[r²SCAN+rVV10] Cs2UCd2As4 (space group C2/m): E_f = -0.59 eV per atom
[r2SCAN meta-GGA] Y3Pt4Si4 (space group Immm): plasma energy = 2.93 eV, Fermi velocity v_F (rms) = 4.28 ×10⁵ m/s, product of electrical resistivity ρ and carrier mean free path λ = 26.9 ×10⁻¹⁶ Ω m², minimum plasma frequency = 2.15 eV, maximum plasma frequency = 3.54 eV, resistivity–mean free path product along the best axis = 20.5 ×10⁻¹⁶ Ω m²
[r²SCAN+rVV10] RbTl3U2S6 (space group C2/m): effective mass of electrons along the crystallographic b axis = 15 m_0
[r2SCAN meta-GGA] MgPd6Pt (space group Fm-3m): 4d-projected electron count per Pd site in the occupied bands = 9.4, occupied Pd 4d band center relative to the Fermi level = -2.64 eV, 5d-projected electron count per Pt site in the occupied bands = 8.9, occupied Pt 5d band center relative to the Fermi level = -3.09 eV
[r²SCAN+rVV10] Tl2PbCl8 (space group C2/m): energy above hull (E_hull) = 71 meV per atom, atomisation energy per atom = 2.67 eV per atom, calculated density = 4.78 g/cm^3, E_form (SOC) = -0.969 eV per atom
[r2SCAN meta-GGA] Y2Ni4GaSi3 (space group P-4m2): single-crystal elastic constant C11 = 243 GPa, single-crystal elastic constant C12 = 69.7 GPa, single-crystal elastic constant C13 = 115 GPa, single-crystal elastic constant C33 = 217 GPa, single-crystal elastic constant C44 = 84.0 GPa, single-crystal elastic constant C66 = 51.9 GPa
[r2SCAN meta-GGA] HfTi2Se (space group Cmcm): absolute value of the nuclear quadrupole coupling constant of titanium = 14.7 MHz, highest Ti NQR frequency = 3.15 MHz, V_zz(Se) = 2.95 ×10²¹ V/m², (V_xx − V_yy)/V_zz at the Se site = 0.98
[r2SCAN meta-GGA] Zr4ZnC2S (space group P-6m2): ε_2^inter(0.5 eV) = 28, ε_2^inter(0.75 eV) = 27, ε_2^inter(1 eV) = 39, ε_2^inter(1.25 eV) = 24, ε_2^inter(1.5 eV) = 17, ε_2^inter(2 eV) = 11